DFT results

Calculations on FPdSe₂ [C222₁] (+1% uniaxial strain parallel to [100]) with r²SCAN+rVV10 yield a mean atomic volume of 18.8 Å^3/atom. With GGA-PBEsol, we obtain for AlMo₂N₄W [P3m1] (remark: without LO-TO splitting) a highest-frequency Γ mode without LO–TO splitting of 785 1/cm. Calculations on CaMgO₂ [Pmmn] with MACE-MPA-0 (machine-learned potential) yield a mean atomic volume of 11.9 Å^3/atom. With GGA-PBEsol, we obtain for AuCuGe₂La [F222] an average DOS within approximately ±0.4 eV of the Fermi level of 0.269 states/eV per atom. With r²SCAN, we obtain for Cl₃FN₄Th₄ [Cm] a ΔHf of -2.56 eV per atom. Calculations on Mo₂NbTi [F-43m] with PET-OMAD-S (machine-learned potential) yield a shear modulus (VRH average) of 45.39 GPa, a Young's modulus (Voigt–Reuss–Hill average) of 126.0 GPa, an elastic stiffness c11 of 275.9 GPa, an elastic stiffness c12 of 144.2 GPa, an elastic stiffness c44 of 35.25 GPa and a Poisson's ratio from the Hill-averaged bulk and shear moduli of 0.388. Calculations on C₃Si₂Sn₃ [P3m1] with GGA-PBEsol yield an average DOS within approximately ±0.2 eV of the Fermi level of 0.219 states/eV per atom, a shear modulus (VRH average) of 49.74 GPa, a Young's modulus (Voigt–Reuss–Hill average) of 130.0 GPa, an elastic stiffness c11 of 169.7 GPa, an elastic stiffness c12 of 61.38 GPa and an elastic stiffness c13 of 81.18 GPa. With r²SCAN, we obtain for Mn₂NbTi [P4/mmm] an average DOS within approximately ±0.2 eV of the Fermi level of 0.554 states/eV per atom, an average electron speed at the Fermi level of 4.649 10⁵ m/s, a spin polarization near the Fermi level of -52.73 % and a largest local spin magnetic moment μ_spin of 0.829 Bohr magnetons. With PBEsol+U, we obtain for LuMn₃Ti₂ [P4/mmm] an average DOS within approximately ±0.2 eV of the Fermi level of 0.974 states/eV per atom, a spin polarization near the Fermi level of -68.81 % and a largest local spin magnetic moment μ_spin of 1.463 Bohr magnetons. With HSE06, we obtain for Al₃CuGe₂La₃ [P-62m] a ΔHf of -0.69 eV per atom. Calculations on Y2Hf2RuIr3 [I4mm] with GGA-PBEsol yield a ΔHf of -0.78 eV per atom. With PET-OMat-S (machine-learned potential), we obtain for Co₆Sc₄TiV [C2/m] a ΔHf of -0.31 eV per atom.